First-principles data

Crystal	Symmetry	Method	Calculated electronic band gap [eV]
C₁₂H₁₅N₅O₃	P-1, No. 2	HSE06 hybrid DFT	3.96
Cs₂CaYbP₂	P-4m2, No. 115	HSE06 hybrid DFT	1.44
C3H7O5P	P21/c	r2SCAN+rVV10	5.59
Tl₂CdNp₃O₁₂	C2/m, No. 12	r2SCAN+U	1.49